First-principles data

Crystal  Space group  Case  Functional  Remark  Result
clean Ru(0001) slab versus a β-Si₃N₄(0001) slab with mixed termination (6.0 OH + 6.0 NH per nm²)  -  initial uptake of bis(ethylcyclopentadienyl)ruthenium after the inhibitor bis(dimethylamino)dimethylsilane (100 Pa; a full layer wherever it stays), gas-phase precursor at a pressure of 10 Pa  transition-state theory on optB88-vdW//r2SCAN+rVV10 (no better than guessing on published processes)  r2SCAN+rVV10 missed its lab check on sticking probabilities; first steps on ideal surfaces, not a film's selectivity; the slab has a lower form; this approach missed its lab check on selectivity; uptake on Ru(0001) is rough; uptake on hydroxylated Si3N4 may be too low  log10 of the uptake rate on Ru(0001) over that on hydroxylated Si₃N₄ at 150 °C 41.2; log10 of the uptake rate on Ru(0001) over that on hydroxylated Si₃N₄ at 250 °C 33.3; log10 of the uptake rate on Ru(0001) over that on hydroxylated Si₃N₄ at 350 °C 27.9
gas-phase reaction Al(EtCp)3 → Al(EtCp)2 + EtCp  -  -  PBE0-D3(BJ)  not checked against measurements  BDE_298 262.6 kJ mol⁻¹; ΔrS(298 K, 1 bar) 210 J/(mol K)
bare W(110)  -  reaction MoCl5 → MoCl4* + Cl* at a full inhibitor layer of CF3COOH (bound by CF3COOH → C2OF3* + O* + ½ H2; 3.4 per nm²), 1.48 nm² cell, gas at 10 Pa  transition-state theory on optB88-vdW//r2SCAN+rVV10  not checked against measurements; from a constrained structure, not a true saddle; the product can fall back, so it assumes a further step that takes 1 s; with estimated vibrations  base-10 logarithm of the per-site net rate in s⁻¹ at 250 °C, assuming no competing reactions -8.1; base-10 logarithm of the per-site net rate in s⁻¹ at 400 °C, assuming no competing reactions -9.4; base-10 logarithm of the per-site net rate in s⁻¹ at 550 °C, assuming no competing reactions -10.2
HCl + SiF₂(OH)(OSiH₃) → SiH₃(OH) + SiF₂Cl(OH) (in water)  -  1 M undissociated species in pure water, implicit solvent only  r2SCAN-D4/SMD//B3LYP-D4  checked against only a few measurements  change in Gibbs energy on reaction at 25 °C 24.2 kJ mol⁻¹
NbAu₂  P6/mmm  -  RPBE + Boltzmann transport  the same calculation in r2SCAN missed its lab check; the lattice has imaginary phonons at 295 K in one or more functionals  EMFP at 295 K, ∥ a (ρλ product / phonon-limited resistivity) 9.77 nm; λc at 295 K, electron mean free path from (ρλ)_c/ρph,c 6.02 nm; current-weighted electron MFP along a at 295 K 10.4 nm; current-weighted electron mean free path along the c axis at 295 K 7.40 nm
wz-AlN with a cation-site Lu concentration of 16.7%  -  fully relaxed, single Al₄₀Lu₈N₄₈ SQS, single domain  r2SCAN+rVV10  -  frozen-ion piezoelectric constant e33 -0.47 C m⁻²; piezoelectric tensor component e33, internal-displacement contribution 2.32 C m⁻²; clamped-ion elastic stiffness C33 415 GPa
Ti(cyclo[CCHCHCHCH])(CH3)2Cp adsorbed on Al-terminated Al3Ti(110)  -  -  rev-vdW-DF2  this method missed its lab check  formation energy E_f with respect to solid titanium and gaseous CH₄ and H₂ 10.99 eV
dissociative electron attachment to gas-phase SnHBr yielding SnH⁻ + Br  -  -  CCSD(T)//ωB97X-D3(BJ)  not checked against measurements  thermochemical reaction threshold ΔE(0 K) 2.09 eV
wurtzite AlN with Mg on 8.33% of the cation sites and Zr on 8.33% of the cation sites  -  (0001) film at -1% biaxial strain, one quasi-random Al40Mg4Zr4N48 cell, single domain  r2SCAN+rVV10  not checked against measurements  elastic stiffness constant C11 368 GPa; elastic stiffness constant C12 154 GPa; elastic stiffness constant C13 118 GPa; elastic stiffness constant C33 331 GPa; elastic stiffness constant C44 102 GPa
the reaction SiF3CH3* → SiF2CH3* + F* on Si-terminated C54-TiSi2(111)  -  -  harmonic transition-state theory on RPBE//rev-vdW-DF2  the reactant is unbound in this method, so this means little  log10(kf/s⁻¹) at 200 °C -1.4; log10(kf/s⁻¹) at 300 °C 0.9; log10(kf/s⁻¹) at 400 °C 2.5
gaseous GeMe3F⁺  -  doublet, cation of: fluorotrimethylgermane  ωB97X-D3(BJ)  -  Hirshfeld charge of the germanium atom 0.64 e; least positive q_Hirshfeld on one Me ligand 0.11 e; maximum Hirshfeld charge on a single methyl ligand 0.33 e; Hirshfeld charge of the fluorine atom -0.19 e; Ge Hirshfeld spin population 0.17; minimum Hirshfeld spin population of an individual coordinated methyl group 0.06
amorphous-phase Si₂N₂O  -  reaction Si-O + HBr → Si-Br + H-O of one molecule with one Si-O bond, for one 1.62 Å Si–O bond selected for low transition-state energy, attacked Si coordinated by 2 O and 2 N, leaving O by 2 Si, Si–O–Si angle 120°  r2SCAN+rVV10  a learned potential made the glass  zero-point contribution to the precursor-state energy (referenced to the gas-phase molecule and pristine glass) 0.08 eV